DFT results

Ir-Pt-Cu-Be compound IrPtCu2Be4 (space group I4/mmm) | r2SCAN | density 10.99 g/cm³ | energy above competing phases 15 meV/atom | cohesive energy 4.93 eV/atom | states at Fermi level 0.20 per eV per atom